(010) SnGeTe<sub>2</sub> surface (Cm), d<sub>slab</sub> = 4.3 Å
functional: HSE06
electron affinity: 3.71 eV

(110) CsTlClI surface (P4mm), d<sub>slab</sub> = 6.8 Å
functional: r²SCAN
electron affinity: 1.31 eV

(110) rock-salt lithium hydride surface, d<sub>slab</sub> = 4.2 Å
functional: rSCAN
electron affinity: 1.24 eV

(001) rock-salt tin(II) telluride surface (Fm-3m), d<sub>slab</sub> = 12.5 Å
functional: PBEsol
electron affinity: 3.58 eV
experimental value: SnTe (cubic, Fm-3m): electron affinity = 4.5 eV (298 K)